Simulation summary

Rb2CuAuIBr5 (Fmm2) was studied in PBEsol, where its volume equals 31.3 A^3/atom.